DFT results

Crystal & Symmetry & Case & Method & Result & measured \\
\hline
Rh$_{2}$AgSe$_{4}$ & I4$_{1}$/amd & neutral interstitial Rh, 28-atom simulation cell & PBEsol & electronic density of states near the Fermi level (within about 0.4 eV) 0.372 states/eV per atom & - \\
Fe$_{5}$Si$_{3}$ & Im$\bar{3}$m & - & r²SCAN & electronic density of states near the Fermi level (within about 0.4 eV) 0.396 states/eV per atom; near-E$_{F}$ spin polarization 76.79 %; maximum local spin moment 2.798 μB & Fe5Si3 (D8_8 (Mn5Si3 type), P63/mcm): ordered moment 1.55 μB (for Fe, 0 K, 6g site) \\
Sb3AsTe3 & C2/m & neutral Te vacancy (site 2 of 3), 42-atom cell & optPBE-vdW & electronic density of states near the Fermi level (within about 0.4 eV) 0.264 states/eV per atom & - \\
YPt$_{2}$B$_{2}$C (yttrium platinum borocarbide) & I4/mmm & neutral interstitial C, 30-atom simulation cell & vdW-DF2 & electronic density of states near the Fermi level (within about 0.4 eV) 0.288 states/eV per atom & - \\
Sc$_{5}$Bi$_{3}$S & P6$_{3}$/mcm & - & HSE06 & electronic density of states near the Fermi level (within about 0.4 eV) 0.588 states/eV per atom; isotropic shear modulus μ (Hill approximation) 44.82 GPa; aggregate Young's modulus Y (VRH) 113.1 GPa; elastic stiffness coefficient c$_{11}$ 155.2 GPa; elastic stiffness coefficient c$_{12}$ 59.89 GPa; elastic stiffness coefficient c$_{13}$ 39.85 GPa & - \\
WS$_{2}$O & P6/mmm & - & LAK & electronic density of states near the Fermi level (within about 0.4 eV) 0.327 states/eV per atom & - \\
MnTe$_{2}$ (manganese ditelluride) & P$\bar{3}$m1 & Al-for-Mn substitution, 1 out of 9 & LDA & electronic density of states near the Fermi level (within about 0.4 eV) 0.611 states/eV per atom; near-E$_{F}$ spin polarization 2.02 %; net μ$_{spin}$ per cell 23.86 μB; maximum local spin moment 3.339 μB & - \\
MgWPd$_{6}$ & P4/mmm & neutral Pd-on-W antisite defect, 32-atom simulation cell & r²SCAN+D3(BJ) & electronic density of states near the Fermi level (within about 0.4 eV) 0.610 states/eV per atom & - \\